First-principles data

r2SCAN+D3(BJ) predicts that niobium(V) oxide (space group P2$_{1}$/m) has an average distance from Nb to the nearest atom of 1.750 Å.